r²SCAN run on NaHSe (space group Ama2), substitutional As impurity at the Se site (AsSe), 1/16 substitution (remark: doubtful: the result may have an error that comes from the set-up or the analysis) finished: highest spin moment of any atom = 0.095 μB
r²SCAN run on KCr5S8 (space group C2/m) (remark: not the ground state) finished: highest spin moment of any atom = 2.910 μB
r²SCAN run on InGaSTe (space group Pm), neutral In vacancy (next to 1 In and 3 Te), 32-atom cell finished: highest spin moment of any atom = 0.125 μB
r2SCAN+rVV10 run on FrMnBr3 (space group P6_3/mmc) (remark: not the ground state) finished: highest spin moment of any atom = 4.610 μB
r²SCAN run on Rh2O3(II)-type Fe2O3 (space group Pbcn), P substituting for O (site 1 of 2), 1 in 24 finished: highest spin moment of any atom = 4.039 μB
r²SCAN run on YHBrI, neutral H vacancy (VH) in a sheet, supercell of 36 atoms (remark: doubtful: differences from other cells or methods may come from unequal k-meshes, smearings or other settings) finished: highest spin moment of any atom = 0.084 μB
r²SCAN run on LiFeSi2O6 pyroxene(110) (space group C2/c), thickness t = 12.6 Å (remark: not the ground state) finished: highest spin moment of any atom = 4.014 μB
LDA+U run on K2NiO2(110) (space group I4/mmm), thickness t = 11.1 Å finished: highest spin moment of any atom = 1.368 μB